DFT results

Crystal & Symmetry & Theory & Remark & Alloy formation enthalpy from the P42/mnm parent compounds Li2O and Na2O [meV per atom] \\
\hline
NaLiO & Cmmm & r2SCAN+rVV10 & doubtful: the cell and its end members may not have kept one structure & 33.74 \\